We ran rev-vdW-DF2 on the band of the antisymmetric deformation of CH3 bonded to Si (6 modes per cell) at the reacting site before the step O-SiMe3* + [AlMe2(OiPr)]2 → O-Al2Me3(OiPr)2* + SiMe4 (earlier: SiMe3(NMe2) binds at O-H and loses NMe2 as HNMe2) on hydroxylated α-cristobalite SiO2(101) (single silanols, 4.9 OH/nm²) (computational cell 1.6 nm² in area) (remark: not checked against measurements) and found that its integrated IR absorption intensity per cell, polarised along the surface normal is 9.2 km/mol.